{"formula": "interstitial H in a-InGaZnO₄ cooled at a rate of 270 K ps⁻¹", "case": "mean over 6 sites with 2 In + 1 Zn around the hydroxyl's O, Fermi level at the conduction band minimum, against ½H2", "xc": "HSE", "remark": "a learned potential made the glass; not checked against measurements", "energy required to form the defect in charge state +1 [eV]": -0.67}
{"formula": "the reaction SiF3CH3* → CH3* + SiF3* on Si-terminated hexagonal MoSi2(10-11)", "xc": "rev-vdW-DF2", "remark": "this method missed its lab check", "forward barrier E_a,fwd, referenced to the adsorbed reactant [eV]": 1.93, "TS energy vs. gas-phase reactant [eV]": 1.62}
{"formula": "I2 on the Al-terminated (110) surface of Al₃Ta", "xc": "optB88-vdW//rev-vdW-DF2", "remark": "the same calculation in rev-vdW-DF2 missed its lab check; some starts fell apart, so it may be short-lived", "adsorption energy, with more negative values meaning stronger binding [eV]": -1.51, "formation energy with HI(g) and H₂(g) as reference states [eV]": -1.55}
{"formula": "gaseous SeOCl2", "case": "name: dichlorooxoselenium", "xc": "ωB97M-V//ωB97X-D3(BJ)", "EA_ad [eV]": 2.85}
{"formula": "SiO2 on Si0.75Ge0.25(001) strained to Si", "case": "O atom (bonded to 2 Si at 1.60 to 1.64 Å with an angle of 146°; 3.2 Å from the defect's centre; 0.8 Å into the amorphous SiO2 from the interface) at a Si dangling bond (backed by two Si and one Ge, a model of the Pb1 centre) (charge -1; 0.7 Å into the Si0.75Ge0.25 from the interface) in a stack", "xc": "PBEsol ΔSCF on HSE06 geometries", "remark": "atoms' shifts narrowly missed their lab check; one small model of the interface; the alloy is an ordered stand-in", "O 1s chemical shift from the average binding energy in the bulk-like region of the amorphous SiO₂ in the absence of the defect [eV]": -1.25, "initial-state contribution to the O 1s core-level shift relative to the mean line position inside defect-free amorphous SiO₂ [eV]": -0.51, "final-state contribution to the O 1s core-level shift relative to the mean line inside defect-free amorphous SiO₂ [eV]": -0.74}
{"formula": "gaseous AlMe(nPr)⁺", "case": "singlet, cation of: methyl(propyl)aluminium", "xc": "ωB97X-D3(BJ)", "distance from the Al centre to the nearest ligand C atom [Å]": 1.905, "largest Al–C separation between centre and ligand [Å]": 1.915, "C-Al-C bond angle [°]": 170}
{"formula": "bare Ru(0001)", "case": "C atom (in C8H10O2Ru; bonded to 3 C and Ru; one of 2 alike) of the adsorbed product of the step Ru(dmbd)(CO)3 → Ru(dmbd)(CO)2* + CO* (dmbd = 2,3-dimethylbutadiene), coverage 0.99 per nm²", "xc": "r²SCAN on r²SCAN+rVV10 geometries", "remark": "the product may have lower forms", "Bader atomic charge q(C) in the electronic ground state [e]": -0.09, "spread of the C 1s initial-state shifts across like atoms (highest minus lowest) [eV]": 0.10}
{"formula": "Cd substitutional at the Ga site of freestanding single-layer GaS", "xc": "dielectric-dependent range-separated hybrid r²SCAN", "stable charge state at midgap Fermi level [e]": -1, "largest stable q (signed) [e]": 1, "most negative stable charge state [e]": -1}